Task: estimate the TASK on r²SCAN geometries result for O-site-doped InGaZnO4 (R3m, H/(H + O) = 1 at.%, N_H = 4.9×10²⁰ cm⁻³) (layered crystal, Ga and Zn never sharing a layer, neutral dopant supercell, site bonded to 1 Ga and 3 Zn, cell not relaxed after doping (undoped r2SCAN lattice), no spin-orbit) (remark: not checked against measurements).
Answer: Fermi level above the conduction band edge (undoped host with as many electrons in jellium) 0.718 eV

Q: What does HSE06 ΔSCF on r²SCAN geometries give for an O atom (neighbours Ga at 1.92 Å (which has 4 O), Ga at 2.00 Å (5 O), In at 2.32 Å (6 O), In at 2.34 Å (6 O); 2.5 Å from the defect) at an O vacancy (charge +2; the missing O was bonded to 3 In and 1 Ga; nearest metals In at 2.0 Å, In at 2.0 Å, Ga at 2.2 Å, In at 2.6 Å and Ga at 3.7 Å) in amorphous In-Ga oxide (In:Ga = 3:1) (remark: not checked against measurements; a learned potential made the glass; without the cell's charged background, about 0.2 eV higher per unit of positive charge)?
A: The core-level O 1s binding-energy shift (relative to its element's mean in the defect-free film) is 0.53 eV.

Task: estimate the rev-vdW-DF2 result for the band of the antisymmetric Si-N stretch of NH bonded to two Si (one mode per cell) at the reacting site after the step N-H* + Si(nPr)(OMe)3 → N-Si(nPr)(OMe)2* + MeOH on NH2/NH-terminated β-Si3N4(0001) (6.0 NH2 nm⁻², 6.0 NH nm⁻²) (1.5 nm² supercell) (remark: the product may have lower forms).
Answer: mean length of the stretching bonds 1.726 Å

Task: estimate the r²SCAN molecular dynamics result for the recoil ejection of HfCl3 from the surface of amorphous HfO2 with 6.7 OH per nm², then modified (added HCl: 5.0 per nm²) (single trajectory, E_recoil = 8.154 eV, HfCl3 with its bridging ligands kicked collectively along the outward normal, 4 Hf–O + 1 Cl–Hf bonds to the surface, Hf depth 1.85 Å below the top atom, cell area 1.19 nm², 0 K, leaving fragment = kicked atoms + ligands still attached − any lost) (remark: may be off, as the trajectory didn't conserve energy well; a learned potential made the glass).
Answer: magnetic moment within the departing fragment's atomic spheres (at 360.56 fs) 0.00 μB and magnetic moment within the departing fragment's atomic spheres (at 455.29 fs) 0.00 μB

Q: What does transition-state theory on r²SCAN+rVV10 give for the reaction NH2* → NH* + H* (ligand's decomposition on a metal; following NH3 → NH2* + H) on Al(111) surface, no adsorbates or surface termination groups (surface cell area 1.10 nm²) (remark: not checked against measurements)?
A: The log10 of the rate constant of crossing the barrier in s⁻¹ (100 °C) is -1.0, the log10 of the rate constant of crossing the barrier in s⁻¹ (200 °C) is 2.0, the log10 of the rate constant of crossing the barrier in s⁻¹ (300 °C) is 3.9 and the log10 of the rate constant of crossing the barrier in s⁻¹ (400 °C) is 5.3.

Q: What does harmonic transition-state theory on r²SCAN+rVV10//rev-vdW-DF2 give for the reaction Rh(CH2CHCH2)* → Rh* + CH2CHCH2* on Si-terminated MnP-type RhSi(011) (axes b < a < c) precovered with 15.2 Si per nm² (1.58 nm² surface supercell) (remark: the same calculation in rev-vdW-DF2 missed its lab check on clean surfaces' barriers; the saddle has no imaginary mode on a rigid slab; the surface itself rearranges)?
A: The log10 of the forward rate constant in s⁻¹ (200 °C) is 4.5, the log10 of the forward rate constant in s⁻¹ (300 °C) is 6.0, the log10 of the forward rate constant in s⁻¹ (400 °C) is 7.1 and the log10 of the backward rate constant in s⁻¹ (300 °C, per site at unit coverages) is 6.2.

Q: What does optB88-vdW//rev-vdW-DF2 give for the reaction Ru(chd)(CO)3* → Ru(cyclo[CH2CHCHCHCHCH])(CO)3* + H* on Ru(10-15) precovered with 5.9 O per nm² (1.69 nm² cell, chd: 1,3-cyclohexadiene) (remark: the same calculation in rev-vdW-DF2 missed its lab check on clean surfaces' barriers; a ligand is bound by another atom than usual; the layer rearranges into a higher form than its reference, and a lower one may exist; an adsorbed state may be short-lived; the search may have missed a lower arrangement of the layer)?
A: The activation barrier from the adsorbed reactant is 1.38 eV.

Q: What does r²SCAN with a full core hole give for an O atom (neighbours Zn at 1.90 Å (which has 4 O), In at 2.09 Å (6 O), In at 2.22 Å (6 O)) in amorphous In-Zn-O with In:Zn = 5:1 (defect-free, melt-quenched sample 6, broadened by 1 eV, energy scale aligned to the experimental peak of ZnO) (remark: such values missed their lab check; a learned potential made the glass)?
A: The onset of the O K-edge absorption (where the cross-section reaches 0.25 Mb) is 531.03 eV, the centroid of the O K-edge absorption (over 528 to 548 eV) is 538.05 eV, the peak energy of the O K-edge absorption (1st of 3 peaks) is 533.3 eV, the peak energy of the O K-edge absorption (2nd of 3 peaks) is 536.4 eV and the peak energy of the O K-edge absorption (3rd of 3 peaks) is 538.9 eV.